## trigonal WSTe in P3̄m1, keeping the HfSTe lattice
hybrid DFT (HSE06) results
density of states within about 0.2 eV of the Fermi energy: 0.404 states/eV per atom